Crystal	Space group	Functional	Band edge's slope at 300 K (conduction edge at a fixed lattice) [meV/K]	Band edge's zero point shift (conduction edge at a fixed lattice) [meV]	Band edge's shift at 300 K (conduction edge at a fixed lattice) [meV]
Al₂BiSb	No. 122	DFT (r2SCAN)	-0.15	-15	-49